First-principles data

orthorhombic Ca3AlN3 [Cmce] / r2SCAN meta-GGA / constant-volume specific heat capacity at 298 K 0.729 kJ/(kg K)
tetragonal MgIn2SnAs4 [I-42m] / r2SCAN+rVV10 / constant-volume specific heat capacity at 298 K 0.279 kJ/(kg K)
orthorhombic SiSeS [Ima2] / r2SCAN+rVV10 / constant-volume specific heat capacity at 298 K 0.455 kJ/(kg K)
monoclinic Al2TiCl8 [C2/c] / r2SCAN+U+rVV10 / constant-volume specific heat capacity at 298 K 0.634 kJ/(kg K)
CaAgTeF [P4/nmm] / r2SCAN meta-GGA / constant-volume specific heat capacity at 298 K 0.322 kJ/(kg K)
monoclinic SrCa(O2)2 [C2] / r2SCAN meta-GGA / constant-volume specific heat capacity at 298 K 0.639 kJ/(kg K)
rhombohedral Zn2GaCr3Se8 [R-3m] / r2SCAN meta-GGA / constant-volume specific heat capacity at 298 K 0.332 kJ/(kg K)
rhombohedral Li6TeO6 [R-3] / r2SCAN meta-GGA / constant-volume specific heat capacity at 298 K 0.877 kJ/(kg K)
monoclinic KSbS2 [C2/c] / r2SCAN+rVV10 / constant-volume specific heat capacity at 298 K 0.416 kJ/(kg K)
BaCoTeO6 [C2] / r2SCAN+U / constant-volume specific heat capacity at 298 K 0.395 kJ/(kg K)
spinel MgMn2O4 [I41/amd] / r2SCAN+U / constant-volume specific heat capacity at 298 K 0.654 kJ/(kg K)
Mg2BN2Cl [Pbca] / r2SCAN meta-GGA / constant-volume specific heat capacity at 298 K 0.874 kJ/(kg K)
monoclinic Ta2O5 [C2/m] / r2SCAN meta-GGA / constant-volume specific heat capacity at 298 K 0.299 kJ/(kg K)
trigonal SrCu2GeS4 [P3221] / r2SCAN meta-GGA / constant-volume specific heat capacity at 298 K 0.439 kJ/(kg K)
monoclinic Sr2(SeO4)F2 [C2/c] / r2SCAN meta-GGA / constant-volume specific heat capacity at 298 K 0.503 kJ/(kg K)
BaSr5S6 [C2/m] / r2SCAN+rVV10 / constant-volume specific heat capacity at 298 K 0.369 kJ/(kg K)
Ag3Zr2F14 [P-1] / r2SCAN meta-GGA / constant-volume specific heat capacity at 298 K 0.528 kJ/(kg K)
ZrO2 [Pnma] / r2SCAN meta-GGA / constant-volume specific heat capacity at 298 K 0.452 kJ/(kg K)
Ca2ScAlS5 [Cmc21] / r2SCAN meta-GGA / constant-volume specific heat capacity at 298 K 0.642 kJ/(kg K)
monoclinic SnSiF6 [C2/c] / r2SCAN meta-GGA / constant-volume specific heat capacity at 298 K 0.594 kJ/(kg K)
rhombohedral GaRhF6 [R-3] / r2SCAN meta-GGA / constant-volume specific heat capacity at 298 K 0.556 kJ/(kg K)
rhombohedral ZnGaAsS [R3m] / r2SCAN meta-GGA / constant-volume specific heat capacity at 298 K 0.378 kJ/(kg K)
MgCoCr4O8 [I-4m2] / r2SCAN+U / constant-volume specific heat capacity at 298 K 0.595 kJ/(kg K)
tetragonal CdIn2SiAs4 [I-42m] / r2SCAN+rVV10 / constant-volume specific heat capacity at 298 K 0.277 kJ/(kg K)